Simulation summary

According to r²SCAN, orthorhombic Pt-Au compound PtAu5 (Cmmm, no. 65) (-2.4% equibiaxial strain in (100)) has an a-axis length of 4.326 Å, a cell length b of 11.79 Å, a length of lattice vector c of 3.976 Å, a mass per unit volume of 19.33 g/cm³, a ⟨d_NN⟩ of 2.785 Å and a shortest Au–neighbor distance in the first coordination shell of 2.779 Å.
At the r²SCAN level, cubic Ta-Ni-Cu-Al compound TaNiCuAl (F-43m, no. 216) (lattice fixed to that of TaIrCuAl) shows a net magnetic moment μ of 0.00 Bohr magnetons per atom.
At the PBEsol+D3(BJ) level, orthorhombic sodium silver chloride (Na2AgCl3) (Immm, no. 71) shows a theoretical E_g of 2.38 eV.
At the TPSS level, triclinic In2Si2S3O3 (P1, no. 1) shows a theoretical E_g^dir of 2.033 eV.
According to EV93, monoclinic lithium yttrium scandium sulfide (Li2YScS4) (P2/m, no. 10) has a harmonic mean of the directional hole effective masses of 0.873 m_0.
At the HSE level, orthorhombic InTeS (Cmcm, no. 63) shows a lowest Γ-point phonon frequency excluding acoustic modes (imaginary reported as negative) of -74.75 cm^-1.
At the GGA-PBEsol level, orthorhombic strontium phosphide (Sr2P) (Pnnm, no. 58) (remark: doubtful) shows an e-ph coupling constant of 0.556 and a mean free path l_e of conduction electrons at 300 K of 1.930 nm.
According to HISS, rhombohedral cadmium lead tin sulfide (Cd2Pb2SnS5) (R3m, no. 160) (lattice fixed to that of Mg2Pb2SnS5) has a theoretical E_g^dir of 1.335 eV.
According to GGA-PBEsol, tetragonal rubidium mercury selenide (Rb2HgSe2) (I4/mmm, no. 139) (lattice fixed to that of K2HgSe2) has a static dielectric constant κ of 5.9.
At the DFT-LDA level, rhombohedral mercury hafnium iodide (HgHfI6) (R-3, no. 148) (remark: doubtful: it includes the strain energy of another functional's geometry) shows an enthalpy of formation of -0.99 eV/atom.
According to GGA-PBEsol, tetragonal Ag2MgSiO4 (I-42m, no. 121) has a theoretical E_g^dir of 0.876 eV.
At the WC level, D022 VNi3 ([001] axis strained by +1.6%, remaining dimensions unchanged) shows a mean density of states in a window of roughly ±0.2 eV centred on E_F of 0.693 states/eV per atom and a mean Fermi speed of 2.675 10⁵ m/s.